A freestanding sheet of Sn<sub>2</sub>NbS<sub>6</sub> (No. 162) (3 layers) was studied in DFT (LDA), where its electronic DOS in a window of about ±0.2 eV centered on the Fermi energy equals 0.218 states/eV per atom.
The (100) surface of TiNb2 (I4/mmm) (11.4 Å film) was studied in r2SCAN+SOC, where its electronic DOS in a window of about ±0.2 eV centered on the Fermi energy equals 1.206 states/eV per atom.
The (11-20) surface of Hf2S (P63/mmc) (6.7 Å film) was studied in DFT-r2SCAN, where its electronic DOS in a window of about ±0.2 eV centered on the Fermi energy equals 0.634 states/eV per atom.
Within DFT-r2SCAN, a (100) slab of Sn<sub>3</sub>RuSr (No. 107) (9.6 Å film) is found to have an electronic DOS in a window of about ±0.2 eV centered on the Fermi energy of 0.645 states/eV per atom.